Simulation summary

formula; case; theory; remark; minimum Ga–N bond length [Å]; maximum Ga–N bond length [Å]; gallium–iodine bond distance to the adsorbate [Å]
clean GaN(10-10) surface; "surface Ga atom (bonded to 3 N, and to I of the adsorbate; 0.1 Å below the adsorbate-free surface's top heavy atom) beside reacted SiH2I2 (split into H2ISi (on Ga and N) and I (on Ga)), surface coverage 1.01 nm⁻²"; r2SCAN+rVV10; other products may be lower; 1.81; 1.93; 2.71